Calculated properties

- two-atom system of uncharged C and Lu in free space, lowest electronic state found, relative to the separate atoms: scalar-relativistic Hartree-Fock (remark: not checked against measurements) interaction energy (1.1 Å apart) 24.97 eV, interaction energy (1.2 Å apart) 15.29 eV, interaction energy (1.3 Å apart) 9.462 eV, interaction energy (1.4 Å apart) 5.738 eV, interaction energy (1.5 Å apart) 3.241 eV, interaction energy (1.6 Å apart) 1.394 eV